We ran DFT-r2SCAN on RuTi4Ge [P1] and found that its formation energy is -0.52 eV/atom.